Calculated properties

With DFT-PBEsol, we obtain for the Ni vacancy on Al-terminated D513 Ni2Al3(10-11) (ideal cut, lowest-energy termination) (remark: not checked against measurements) an E_f,eff (300 °C, stoichiometric bulk reference) of 0.35 eV.